N on O's site in amorphous InGaZnO4, at an O site originally bonded to Zn at 1.96 Å, In at 2.03 Å, In at 2.08 Å by r2SCAN meta-GGA (remark: a learned potential made the glass; not checked against measurements, and a related check on crystals missed; a single hole may be bound too weakly; one site in one model; in a larger cell the conduction band may take its electrons; the holes would rather be in the valence band) → U_eff 1.43 eV
V_O centre in the near-interface region of the SiO2/4H-SiC(11-20) system, z = 1.7 Å into a-SiO2 (z = 0 at interface 2), bonding neighbors: 2 Si by r2SCAN meta-GGA (remark: one site in one model; the carrier is trapped on other atoms nearby; the defect moves or rebonds away from this site; the same calculation in HSE06 missed its lab check) → spacing of the (q/q−1) and (q+1/q) charge transition levels, U_eff = ε(q/q−1) − ε(q+1/q), at q = -1 0.38 eV
interstitial O2 in a-InGaZnO with In:Ga:Zn = 1:3:2, at a site beside a void where it rests at charge 0 as a triplet O2 molecule, with O bonded to In at 2.39 Å, and O bonded to Zn at 2.41 Å by r2SCAN meta-GGA (remark: a learned potential made the glass; not checked against measurements, and a related check on crystals missed; one site in one model) → U_eff 0.18 eV
N on O's site in amorphous In-Ga oxide (In:Ga = 2:1), at an O site originally bonded to In at 2.08 Å, In at 2.14 Å, In at 2.15 Å, In at 2.40 Å by HISS (remark: a learned potential made the glass; not checked against measurements, and a related check on crystals missed; a single hole may be bound too weakly; one site in one model) → U_eff 1.06 eV
H at an interstitial site near the interface between (001)-oriented silicon and its SiO2 overlayer in model 2, 0.1 Å into the Si from interface 2, bonded to 2 Si at charge +1, bonded to 1 Si at charge -1 by r2SCAN meta-GGA (remark: one site in one model; the same calculation in HSE06 missed its lab check) → spacing of the (q/q−1) and (q+1/q) charge transition levels, U_eff = ε(q/q−1) − ε(q+1/q), at q = 0 0.59 eV
interstitial O2 in amorphous Ga-Zn-O (Ga:Zn = 2:1), at a site next to a void, relaxing in charge state 0 to triplet O2 with one O–Zn bond of 2.44 Å and the other O not bonded to any metal by HSE06 (relaxed in HSE06) (remark: a learned potential made the glass; not checked against measurements, and a related check on crystals missed; one site in one model) → U_eff 0.21 eV